Formula & Space group & Case & Theory & Remark & Result \\
\hline
In5N3As2 & I-4m2, #119 & - & PET-OMat-S (machine-learned potential) & - & single-crystal elastic constant C44 34.42 GPa; Voigt-Reuss-Hill Poisson ratio ν_VRH 0.344; Vickers hardness H_V from an empirical formula 4.169 GPa; polycrystalline P-wave velocity 4.359 km/s; aggregate shear-wave velocity V_S 2.124 km/s; θ_D^el 258.4 K \\
In2PSb & R-3m, #166 & - & PBEsol & - & cell volume per atom 23.6 Å³/atom \\
TiCrN2 & R-3m, #166 & P = 6 GPa & r2SCAN+rVV10 & doubtful & magnetic moment per atom 0.51 Bohr magnetons per atom \\
h-BN & - & (0001) in-plane biaxial strain of -2.25%, no out-of-plane cell relaxation & LDA & - & elastic strain energy 33.57 meV per atom; average in-plane normal stress (+ tensile, − compressive) -28.48 GPa \\
InP & - & sheet & PBEsol & - & average two-dimensional elastic modulus E_2D 19.82 N/m \\
HfZrN2 & P4/mmm, #123 & constrained to the HfTiN2 lattice & PBE & - & single-crystal elastic constant C13 146.1 GPa; single-crystal elastic constant C33 897.7 GPa; single-crystal elastic constant C44 129.8 GPa; Voigt-Reuss-Hill Poisson ratio ν_VRH 0.281; polycrystalline P-wave velocity 7.585 km/s; aggregate shear-wave velocity V_S 4.189 km/s \\
CaZrPd4Bi2 & R-3m, #166 & P = 4 GPa & PET-OMat-S (machine-learned potential) & - & cell volume per atom 19.8 Å³/atom \\
Ni3Si & Pm-3m & on the lattice of Ni3Ge & PW91 & - & bulk modulus K 155 GPa \\
SnZnTe2 & - & sheet & r²SCAN & - & calculated direct gap E_g,dir 1.451 eV \\
Pt3SSe4Te & Cm, #8 & - & r2SCAN+rVV10 & - & calculated band gap E_g 0.00 eV \\
Al2Cu & P4/mmm, #123 & - & PET-OMat-S (machine-learned potential) & - & single-crystal elastic constant C44 47.40 GPa \\
Hf2GeSiO8 & I-4, #82 & biaxial ε_∥ = +1.6%, (001) plane & PBEsol & - & average in-plane normal stress (+ tensile, − compressive) 7.816 GPa \\